Calculated properties

When zincblende cadmium selenide (F-43m) is calculated with HSEsol, the calculated smallest direct gap is 1.348 eV. Experimentally, it has a band gap of 1.67 eV (zincblende).
When Ga2BaSi2 (P-3m1) (using the BaAl2Si2 cell parameters) is calculated with HSE06 hybrid DFT, the calculated band gap is 0.00 eV.